Calculated properties

1. HfO2 + 3.12 at.% Be (cation basis), orthorhombic Pbca, antipolar, with 1.56% of O sites empty to balance the dopant charge, clamped to the polar phase's (001) plane at +2% biaxial strain, in its own lowest orientation, one quasi-random Hf31BeO63 cell: r2SCAN+rVV10 effective coordination number of Be 3.0, mean bond length of Be 1.591 Å, effective coordination number of Hf 6.7, mean bond length of Hf 2.144 Å, effective coordination number of O 3.3, mean bond length of O 2.119 Å